Computed values

Calculations on TlSr2NaCl6 [R3, #146] with DD-r²SCANH yield a calculated largest gap near EF of 7.221 eV and a calculated E_LUMO − E_HOMO of 7.221 eV.
With DFT-HSE06, we obtain for Rb2PtH6 [Fm-3m] a calculated largest gap near EF of 5.116 eV and a calculated E_LUMO − E_HOMO of 5.116 eV.
Calculations on Au2AgCsSe2 [C2/m, #12] with DFT-HSE06 yield a calculated largest gap near EF of 2.548 eV and a calculated E_LUMO − E_HOMO of 2.548 eV.
Calculations on the neutral point defect Si_Al in AlKSiO4 [I-4, #82] (28-atom simulation cell) with DFT-PBEsol yield a calculated largest gap near EF of 4.565 eV and a calculated E_LUMO − E_HOMO of 0.000 eV.